Simulation summary

Compound & Symmetry & System & Theory & Result \\
\hline
tetragonal TaBP$_{2}$O$_{9}$ & I-4c2, tetragonal & - & r2SCAN & net magnetic moment 0.00 μB per atom \\
cubic CaCdSi & F-43m, cubic & - & r2SCAN+rVV10 & theoretical band gap 0.76 eV \\
triclinic Ag$_{3}$HgVO$_{4}$ & P1, triclinic & - & r2SCAN & formation energy -1.18 eV per atom \\
monoclinic ZnSc$_{8}$Hf$_{6}$N$_{15}$ & C2/m, monoclinic & wavelength: 633, thickness: 10 & PBEsol & least plasma energy over polarisations 3.76 eV; ratio of the second-greatest to the greatest of the three principal plasma energies 1; width of the clear window above the lowest plasmon 0.39 eV; reflectance at 633 nm 14 %; plasmonic quality −ε1/ε2 at 633 nm 0.00; lightness L* 43 \\
hexagonal ScTaN$_{2}$ & P6$_{3}$/mmc, hexagonal & (10-11) facet & r2SCAN & surface energy 2.56 J/m² \\
perovskite SrOsO$_{3}$ & Pnma, orthorhombic & - & r2SCAN & net magnetic moment 0.40 μB per atom \\
zinc-blende AlAs & F-43m & carriers: holes, per-atom: 0.1 & r2SCAN & superconducting temperature with 0.1 holes per atom in r2SCAN 0.7 K; superconducting temperature by anisotropic theory with 0.1 holes per atom in r2SCAN 0.7 K; electron-phonon coupling λ with 0.1 holes per atom in r2SCAN 0.41; logarithmic mean energy of the phonons that couple with 0.1 holes per atom in r2SCAN 17.6 meV \\
orthorhombic HfNb$_{4}$Mo & Pmma, orthorhombic & - & r2SCAN & density 9.84 g/cm³; energy above competing phases 36 meV/atom; cohesive energy 6.30 eV/atom; states at Fermi level 1.27 per eV per atom \\
monoclinic SiO(SeO$_{3}$) & P2$_{1}$/c, monoclinic & - & HSE06 & theoretical band gap 5.78 eV \\
monoclinic SrAl$_{2}$GeO$_{6}$ & P2$_{1}$/c, monoclinic & - & r2SCAN & density-of-states mass of the electrons 0.42 mₑ; density-of-states mass of the holes 8.42 mₑ; electrons' least distance to the next band, among the states near their edge 1.64 eV; electron mass in the lightest direction 0.40 mₑ; electron mass in the heaviest direction 0.45 mₑ; distance from the electrons' edge to the other spin's 0.00 eV \\
tetragonal Co$_{2}$Be$_{2}$Si & I4/mmm, tetragonal & - & PBEsol & shear modulus 74 GPa; Young's modulus 199 GPa \\
trigonal Cs$_{2}$RbO & P-3m1, trigonal & (0001) facet & r2SCAN+rVV10 & surface energy 0.07 J/m² \\